compound & symmetry & theory & result \\
\hline
KAlGe & P4/nmm & r²SCAN+rVV10 & net spin moment 0.0 Bohr magnetons per atom \\
GaGe₂Sb & R3m, rhombohedral & DFT (r2SCAN) & volumetric mass density 5.39 g cm⁻³; energy relative to the most stable decomposition products 56 meV per atom; cohesive energy (E_coh) 3.33 eV per atom; D(E_F) 0.02 per eV per atom \\